Computed values

- AgIn4 intermetallic [No. 139]: DFT-HSE06 calculated band gap 0.00 eV
- As2Ga5P2Sb [No. 5], (100) face, film thickness 8.9 Å: TM calculated band gap 0.81 eV
- L12 AgCu3 [Pm-3m], (111) surface, 6.4 Å film: DFT (LDA) calculated band gap 0.00 eV
- Pt7Cu4 intermetallic [No. 2], (010) face, film thickness 9.2 Å: rMS-RPBEl calculated band gap 0.00 eV
- niobium vanadium telluride (Nb3VTe8) [No. 166], 2D form, 3 monolayers: HSE06+D3(BJ) (remark: not the ground state) calculated band gap 0.00 eV
- ScHfAg4 intermetallic [No. 123]: DFT-HSE06 calculated band gap 0.00 eV
- RuNi4 intermetallic [No. 87], (110) face, film thickness 11.9 Å: DFT-HSE06 calculated band gap 0.00 eV
- TiGeTe4 [Cmc21]: DFT (LDA) (remark: doubtful: the gap is so narrow that the bands may be crossed or inverted) calculated band gap 0.11 eV